Simulation summary

We ran HSE06 hybrid DFT on InZn [I4$_1$/amd] and found that its V/N is 20.8 Å³/atom.
When LuCuGe [P6$_3$mc] is calculated with r2SCAN meta-GGA, the V/N is 17.6 Å³/atom.
We ran PET-OMAD-S (machine-learned potential) on InAl5N4As2 [R3] (+1.6% biaxial strain in the (0001) plane) and found that its V/N is 16.2 Å³/atom.
We ran DFT (PBEsol) on ordered AlAs$_{0.8}$Sb$_{0.2}$ [Imm2] and found that its V/N is 24.0 Å³/atom.
We ran DFT (PBEsol) on CsLiI2 [Immm] and found that its V/N is 40.9 Å³/atom.
When MgY$_2$Al [Immm] is calculated with HSEsol, the V/N is 24.3 Å³/atom.
We ran r2SCAN+SOC on BaCaGa [P4/nmm] and found that its V/N is 36.0 Å³/atom.
We ran MACE-MPA-0 (machine-learned potential) on AgAlSiSe4 [I-4] and found that its V/N is 26.3 Å³/atom.
We ran DFT (PBEsol) on NaAgS [P4/nmm] and found that its V/N is 19.2 Å³/atom.
When Pb2HgSnTe4 [P4mm, #99] is calculated with r2SCAN meta-GGA, the V/N is 32.6 Å³/atom.
When L21 ZrPd$_2$Al is calculated with MS-B86bl, the V/N is 16.6 Å³/atom.
We ran HSE06 hybrid DFT on Pd$_2$Tl$_3$ [P-3m1] (ε$_{biax}$ = -1.6% in the (10-10) plane) and found that its V/N is 22.0 Å³/atom.
We ran HSE06 hybrid DFT on Sr$_2$BaGa [P4mm] and found that its V/N is 44.8 Å³/atom.
We ran PET-OMat-S (machine-learned potential) on HfIn$_3$ [Fmmm] and found that its V/N is 22.7 Å³/atom.
We ran HSE06 hybrid DFT on ZrPdGeSi [Pmn2$_1$] and found that its V/N is 16.5 Å³/atom.
When ordered Ge$_{2.5}$Si$_{0.5}$C [R3m] is calculated with SG4, the V/N is 16.4 Å³/atom.